PBEsol+SOC gives a (100)-oriented surface of tetragonal Os2GdSi2 (I4/mmm) (4.1 Å slab) an E_surf of 2.4 J/m^2. DFT-PBEsol predicts that the (100) surface of CdTe (Pbca) (7.8 Å film) has an E_surf of 0.1 J/m^2. TPSS gives a (100)-oriented surface of orthorhombic LiNaTe (Pnma) (11.4 Å slab) (remark: doubtful: it includes the strain energy of another functional's geometry) an E_surf of 0.6 J/m^2. DFT-r2SCAN gives the (010) surface of TaWMo2 (Imm2) (9.0 Å film) an E_surf of 3.1 J/m^2. MS-B86bl predicts that a (101)-oriented surface of tetragonal Nb2ZrN (P4/nmm) (9.4 Å slab) (remark: doubtful: it includes the strain energy of another functional's geometry) has an E_surf of 2.4 J/m^2. DFT-HSE06 gives a (110)-oriented surface of cubic NbTi (Pm-3m) (4.6 Å slab) (remark: doubtful: it includes the strain energy of another functional's geometry) an E_surf of 1.9 J/m^2. DFT-PBEsol predicts that a (100)-oriented surface of rutile VO2 (6.8 Å slab) has an E_surf of 0.8 J/m^2. r2SCAN+SOC predicts that the (111) surface of Fr2TaCl6 (Fm-3m) (6.0 Å film) has an E_surf of 0.1 J/m^2. r2SCAN+rVV10 predicts that a (010)-oriented surface of orthorhombic NiMgSi (Pnma) (5.9 Å slab) has an E_surf of 1.7 J/m^2. MS-B86bl gives the (001) surface of monoclinic GeO2 (P21/c) (4.4 Å film) (remark: doubtful: it includes the strain energy of another functional's geometry) an E_surf of 1.1 J/m^2. r2SCAN+SOC gives a (100)-oriented surface of tetragonal SnScSr (P4/nmm) (9.5 Å slab) (remark: doubtful: it includes the strain energy of another functional's geometry) an E_surf of 0.9 J/m^2. PET-OMat-S (machine-learned potential) gives a (010)-oriented surface of monoclinic Sc4AsTe4 (C2/m) (6.0 Å slab) an E_surf of 0.7 J/m^2.